Calculated properties

Crystal, Symmetry, System, Method, Remark, Result
C14H19NO3, Cc, -, r2SCAN+rVV10, -, ΔE_f -0.25 eV/atom
ZrPbK2Te4, P2/m, -, r2SCAN+rVV10, -, valence-band separation E_v1 − E_v2 0.25 eV
InCo3Ge2, P6/mmm, -, DFT (r2SCAN), -, electronic DOS at the Fermi energy 0.33 per eV per atom
BaScBi, I4/mmm, -, r2SCAN+rVV10, -, 6p-projected electron count per Bi site in the occupied bands 4.5; barycentre of the filled part of the Bi 6p band referenced to the Fermi energy -2.71 eV
IrY6Te5, C2/m, -, r2SCAN+rVV10, -, ρ × λ (worst axis) 77.4 ×10⁻¹⁶ Ω m²; current spin polarisation P -71 %
ScCu5Zn2, P4/mmm, -, DFT (r2SCAN), -, Sc 3d partial density of states at the Fermi level per eV per Sc atom 1.11; Cu 3d partial density of states at the Fermi level per eV per Cu atom 0.11; Zn 3d partial density of states at the Fermi level per eV per Zn atom 0.010
CeFeF6, Fm-3m, -, hybrid DFT (HSE06), -, theoretical energy gap 2.11 eV
Al2VS4, C2/m, -, hybrid DFT (HSE06), -, theoretical E_g^dir 3.05 eV
Cs2LiTlF6, Fm-3m, -, hybrid DFT (HSE06), -, theoretical energy gap 5.45 eV
PdLi2TeO6, Pnn2, -, hybrid DFT (HSE06), -, theoretical energy gap 3.18 eV
Bi4Pd3Sr3, I-43d, -, r2SCAN+rVV10, -, G-modulus 9.1 GPa; Young's modulus 25.8 GPa; Poisson's coefficient ν 0.42; volumetric mass density 8.61 g/cm³; bulk modulus (K) 55.8 GPa; Ranganathan–Ostoja-Starzewski anisotropy index 0.33
InK3O3, P-1, -, DFT (r2SCAN), -, 3p-projected electron count per K site in the occupied bands 6.0; centroid of the occupied K 3p PDOS (E_VBM = 0) -12.34 eV; 5s-projected electron count per In site in the occupied bands 0.7; centroid of the occupied In 5s PDOS (E_VBM = 0) -4.08 eV; 5p-projected electron count per In site in the occupied bands 0.8; centroid of the occupied In 5p PDOS (E_VBM = 0) -1.65 eV
RuHfSr2O6, Fm-3m, -, DFT (r2SCAN), -, abs(m_spin) on Ru (SOC) 1.12 Bohr magnetons; net spin magnetisation including spin-orbit coupling 1.99 μB per formula unit
Tl2HgVCl6, I4/m, -, r2SCAN+U+rVV10 shifted to the HSE06 gap, -, long-wavelength refractive index 2.08; electronic dielectric constant 4.33; refractive index at 589 nm 2.31; optical birefringence (λ → ∞) 0.083; birefringence (λ = 589 nm) 0.331; direct absorption onset at α = 1 μm⁻¹ 2.08 eV
Ba2Zn3In4Ge, P-4m2, -, DFT (r2SCAN), -, volumetric mass density 6.46 g/cm³
MnRb3O3, P2_1/c, -, r2SCAN+U, -, dE_g/dP 83.5 meV/GPa; theoretical hydrostatic deformation potential of the gap (dE_g/dlnV) -3.19 eV; theoretical slope of the minimum direct gap vs. ln(V/V_0) -3.19 eV; volume scaling exponent of the magnetic moment 0.11; bulk modulus (K) 38.2 GPa
Na2SiAs2, Ibam, -, DFT (r2SCAN), -, electron effective mass along [100] 0.54 m_e; electron effective mass along b 0.65 m_e; electron mass parallel to the c-axis 1.2 m_e
Ga3AgBa2Ge4, P-4m2, -, DFT (r2SCAN), -, ΔE_f -0.40 eV/atom
VNa2KF6, P2_1/c, -, r2SCAN+U, -, energy above the convex hull 44 meV per atom; volumetric mass density 2.92 g/cm³
ScMgKCl6, P-31c, -, r2SCAN+rVV10 shifted to the HSE06 gap, -, direct absorption onset at α = 1 μm⁻¹ 5.80 eV; theoretical onset–gap separation (E_onset − E_gap) 0.04 eV; direct absorption onset at α = 10 μm⁻¹ 5.83 eV; α at 589 nm (direct transitions only) 0.00 per μm; limiting efficiency of a 0.5-micrometre-thick solar cell based on the direct absorption spectrum 0.0 %
SnCdAg2Se4, Pm, Sn-119 Mossbauer data, r2SCAN+rVV10, -, "δ_IS (Sn, rel. to CaSnO3 or SnO2) 1.79 mm/s; QS(Sn) 0.84 mm/s; tin electric field gradient (V_zz) -9.78 ×10²¹ V/m²; EFG asymmetry parameter η at the Sn site 0.49"
RhCa6Sb2, P-62m, -, r2SCAN+rVV10, -, Rh atomic magnetic moment μ(Rh) -0.20 Bohr magnetons; Sb atomic magnetic moment μ(Sb) 0.04 Bohr magnetons
Y2Ni4ZnGa3, P-4m2, -, DFT (r2SCAN), -, volume scaling exponent of the magnetic moment 4.61; bulk modulus (K) 117 GPa
Al5Ti2Zr, I4/mmm, -, DFT (r2SCAN), "metallic, and in good metals electrons carry most of the heat", "ratio of bulk modulus to shear modulus 1.34; longitudinal speed of sound 7.56 km s⁻¹; shear sound velocity 4.62 km s⁻¹; average sound velocity 5.10 km s⁻¹; θ_D 595 K; κ_L,min 1.4 W/mK"
Li5BrCl4, C2/m, -, DFT (r2SCAN), -, ΔE_f -2.00 eV/atom
Zn4PdSc5, P4/mmm, -, DFT (r2SCAN), -, absorptive part of the interband relative permittivity at 3 eV 10; absorptive part of the interband relative permittivity at 5 eV 9.5
TcNiBi2O6, P2_1/c, -, r2SCAN+U, -, Ni atomic magnetic moment μ(Ni) -1.68 Bohr magnetons; Tc atomic magnetic moment μ(Tc) 1.66 Bohr magnetons
Co12Hf2Si7, P-6, -, DFT (r2SCAN), -, single-crystal elastic constant C11 329 GPa; single-crystal elastic constant C12 170 GPa; single-crystal elastic constant C13 154 GPa; single-crystal elastic constant C33 314 GPa; single-crystal elastic constant C44 133 GPa
BiIn2Sc5, I4/mcm, -, DFT (r2SCAN), -, "CIE 1976 lightness 74; CIELAB a* (+ red, − green) 3; b* 4; CIELAB chroma C* 5"
Ag5LaSr4, P4/mmm, -, DFT (r2SCAN), -, "CIE 1976 lightness 71; CIELAB a* (+ red, − green) -3; b* -4; CIELAB chroma C* 5"
Sc8C3O3N, R-3m, -, DFT (r2SCAN), -, free-carrier plasma frequency 2.76 eV; square root of the mean-square Fermi velocity 4.40 ×10⁵ m/s; product of electrical resistivity ρ and carrier mean free path λ 29.3 ×10⁻¹⁶ Ω m²; minimum plasma frequency 2.59 eV; maximum Drude plasma frequency 2.84 eV; ρλ product along the best axis 27.9 ×10⁻¹⁶ Ω m²
C12H8CuN4O2, P-1, -, r2SCAN+rVV10, -, energy above the convex hull 230 meV per atom; cohesive energy of the solid 5.30 eV/atom; volumetric mass density 1.85 g/cm³